DFT results

| Formula | Case | Method | Remark | Result |
|---|---|---|---|---|
| interstitial H near the interface of SiO2 on Si0.75Ge0.25(110) strained to Si | in Si0.75Ge0.25, 0.1 Å from interface 2, bonds to 2 Si in charge state +1, to 1 Si in charge state -1 | DFT-r2SCAN | one site in one model; its depth differs with its charge; the same calculation in HSE06 missed its lab check | (+1/-1) charge transition level above the VBM of Si0.75Ge0.25 0.22 eV |
| a Si dangling bond (backed by two Ge and one Si) with Al in place of the Si near the interface of HfO2/SiO2 on Si0.75Ge0.25(001) strained to Si | 0.6 Å into the Si0.75Ge0.25 from interface 4, the lower (001) face of Si0.75Ge0.25 against SiO2 | HISS | one site in one model; the defect moves or rebonds away from this site; the same calculation in HSE06 missed its lab check | (0/-2) charge transition level above the VBM of Si0.75Ge0.25 0.58 eV |
| interstitial H near the interface of pseudomorphic Si on Si0.75Ge0.25(001) | 1.3 Å into the Si from interface 1, bonded to 2 Si at charge +1, bonded to 1 Si at charge -1 | TASK | one site in one model; a metastable level in HSE06; the same calculation in HSE06 missed its lab check | (+1/0) charge transition level above the VBM of Si0.75Ge0.25 0.53 eV; (0/-1) charge transition level above the VBM of Si0.75Ge0.25 0.42 eV |